Computed values

PET-OMAD-S (machine-learned potential) run on Hf3ZrPd2 (P4mm) (remark: without LO-TO splitting) finished: highest Γ-point phonon frequency = 191 1/cm
r²SCAN run on HfLaSbO6(11-20) surface (P312, No. 149), 5.4 Å thin film finished: VBM depth below vacuum = 6.9 eV
MACE-MPA-0 (machine-learned potential) run on ordered Hf0.5Ti0.5NiSi (R3m, No. 160) finished: volume per atom = 15 A^3/atom
LDA run on palladium platinum nickel sulfide (PdPt2NiS8) (C2/m, No. 12) (remark: doubtful: it includes the strain energy of another functional's geometry) finished: alloy formation enthalpy from the R-3m parent compounds Pt3NiS8 and Pd3NiS8 = -0.456 meV/atom
OFR2 run on IrPt8 intermetallic (I4/mmm, No. 139), (110) surface plane, 17.6 Å thin film (remark: doubtful: it includes the strain energy of another functional's geometry) finished: E_surf = 2.1 J/m²
PBEsol run on barium ruthenium oxide (BaRu2O6) (P-31m, No. 162), (11-20) surface plane, 10.6 Å thin film finished: DOS within ~0.2 eV of E_F = 0.539 states/eV per atom
rVV10 run on WSTe (Pm, No. 6), atomically thin sheet, thickness of 2 layers finished: cleavage energy = 0.5 J/m²
RPA@r2SCAN run on Ti2CO (P4/mmm, No. 123) finished: alloy formation enthalpy from the Fm-3m parent compounds TiC and TiO = -109.5 meV/atom